{"compound": "Sr4PbTe3Se2", "space_group": "Cm", "method": "DFT-HSE06", "calculated band gap [eV]": 2.37}
{"compound": "Cd4SeTe3", "space_group": "R-3m", "method": "vdW-DF-cx", "density of states within about 0.2 eV of the Fermi level [states/eV per atom]": 0.444}
{"compound": "Ti2CAs", "space_group": "R-3m", "method": "HSE03", "calculated band gap [eV]": 0.00}
{"compound": "MnAl", "space_group": "Pm-3m", "method": "optPBE-vdW", "calculated band gap [eV]": 0.00}
{"compound": "LaTiGaGe2", "space_group": "I-4m2", "method": "SCAN", "calculated band gap [eV]": 0.00}
{"compound": "SrIrRhSe6", "space_group": "P312", "method": "HISS", "calculated band gap [eV]": 0.00}
{"compound": "HfTi3Zn2", "space_group": "P-3m1", "method": "MACE-MPA-0 (machine-learned potential)", "bulk modulus [GPa]": 114}
{"compound": "Si3GeN4O2", "space_group": "P1", "method": "r2SCAN+D3(BJ)-ATM", "mean electronic relative permittivity": 3.520, "long-wavelength refractive index (mean over directions)": 1.876}
{"compound": "WMoPt2", "space_group": "I4/mmm", "method": "PET-OMAD-S (machine-learned potential)", "shear modulus (Hill average) [GPa]": 154.4, "Young's modulus (Hill average) [GPa]": 394.3, "energy relative to the Pmm2 structure [meV/atom]": 48.50, "Poisson's ratio (Hill average)": 0.277, "longitudinal speed of sound in a polycrystal [km/s]": 5.183, "transverse speed of sound in a polycrystal [km/s]": 2.881}
{"compound": "MgCdHg3Te5", "space_group": "R3m", "method": "PET-OMat-S (machine-learned potential)", "elastic constant C44 [GPa]": 11.78, "Poisson's ratio (Hill average)": 0.318, "longitudinal speed of sound in a polycrystal [km/s]": 2.848, "transverse speed of sound in a polycrystal [km/s]": 1.472, "elastic Debye temperature [K]": 148.1}
{"compound": "MgAuPdZn", "space_group": "F-43m", "method": "MACE-MPA-0 (machine-learned potential)", "bulk modulus [GPa]": 98}
{"compound": "Ca3ZnO4", "space_group": "Pm", "method": "DFT-PBEsol", "shear modulus (Hill average) [GPa]": 30.84, "Young's modulus (Hill average) [GPa]": 83.37, "Poisson's ratio (Hill average)": 0.352, "longitudinal speed of sound in a polycrystal [km/s]": 6.239, "transverse speed of sound in a polycrystal [km/s]": 2.984}
{"compound": "Sc2PbSnO6", "space_group": "R-3", "method": "BLYP", "formation energy [eV/atom]": -2.47}
{"compound": "BaPdHgGa", "space_group": "R3m", "method": "r2SCAN+SOC", "density of states within about 0.2 eV of the Fermi level [states/eV per atom]": 0.523, "mean Fermi velocity [10⁵ m/s]": 5.359}
{"compound": "YPdSn", "space_group": "P-62m", "method": "PBEsol+U", "density of states within about 0.2 eV of the Fermi level [states/eV per atom]": 0.358}
{"compound": "NiAs-type TiS", "system": "-2.4% biaxial strain in the (10-10) plane", "method": "vdW-DF3-opt1", "remark": "without LO-TO splitting", "highest zone-center phonon [cm-1]": 379}